RhO2H [Pmn21, #31] / DFT (r2SCAN) / atomic volume 8.2 Å^3/atom
sanbornite (BaSi2O5) / GW (G0W0 from r2SCAN) / theoretical direct band gap 8.17 eV / quasiparticle renormalization factor Z at the VBM 0.80 / Z_CBM 0.87 / bandgap calculated with spin–orbit coupling (SOC) 8.00 eV / theoretical smallest direct gap including spin–orbit coupling (SOC) 8.17 eV
RbNa3N4O12 [R32, #155] / DFT (r2SCAN) / theoretical direct band gap 3.45 eV
Sr4Cs3F12 [Im-3, #204] / DFT (r2SCAN) / net magnetic moment μ 0.05 μ_B/atom